Formula	System	Method	Remark	lg of the uptake rate on TiN(100) relative to that on SiOCH, at 250 °C	lg of the uptake rate on TiN(100) relative to that on SiOCH, at 350 °C
bare TiN(100) versus methylated amorphous SiO2 (a model of SiOCH), with 2.8 Si-CH3 and 1.4 OH per nm²	initial uptake of bis(ethylcyclopentadienyl)ruthenium after the inhibitor butylphosphonic acid (100 Pa; a layer with a one-molecule gap in each cell wherever it stays, which leaves SiOCH with none), precursor at 10 Pa	transition-state theory on optB88-vdW//r²SCAN+rVV10 (no better than guessing on published processes)	r2SCAN+rVV10 missed its lab check on sticking probabilities; first steps on ideal surfaces, not a film's selectivity; one patch of a glass that a learned potential made; the slab may have a lower form; this approach missed its lab check on selectivity; uptake on SiOCH may be too high; uptake on TiN(100) may be too low	-46.6	-39.9